Computed values

Crystal, Method, Remark, "log₁₀(k_1/s⁻¹), forward step, per site with θ = 1 for each adsorbed reactant, T = 200 °C", "log₁₀(k_1/s⁻¹), forward step, per site with θ = 1 for each adsorbed reactant, T = 300 °C", "log₁₀(k_1/s⁻¹), forward step, per site with θ = 1 for each adsorbed reactant, T = 400 °C", "log10 k_b (s⁻¹ per site, unit coverages) at 300 °C"
reaction Rh(CH2CHCHCH2)(Cp)* + O* → Rh(CH2CHCHCH)(Cp)* + OH* on Rh(100), harmonic transition-state theory on r²SCAN+rVV10//rev-vdW-DF2, "the same calculation in rev-vdW-DF2 missed its lab check on barriers; an adsorbate's ring lies on the surface, and has nearly left its metal", 0.2, 2.2, 3.6, -0.3